Computed values

crystal & space group & system & functional & theoretical band gap E$_g$ [eV] & observed \\
\hline
trigonal ordered VSe$_{1.75}$S$_{0.25}$ & P3m1, trigonal & alternating spin-up and spin-down (0001) planes & MS-PBEl & 0.00 & - \\
Mg2Si & Pnma & at 12 GPa & SOGGA & 0.00 & Mg2Si (antifluorite, Fm-3m) at ambient pressure: band gap 0.77 eV (0 K) \\
Zr2MnIr2CuAl2 & Fmm2 & +2.25% biaxial strain in the (100) plane, other dimensions held & MS-PBEl & 0.00 & - \\
tetragonal tungsten arsenide (W$_3$As$_4$) & I4/mmm, tetragonal & - & rev-vdW-DF2 & 0.00 & - \\